DFT results

We ran revPBE on alpha-quartz germanium dioxide and found that its electron effective mass m* is 0.49 m_0.

We ran LDA on 1T-hafnium disulfide and found that its electron effective mass m* is 0.48 m_0.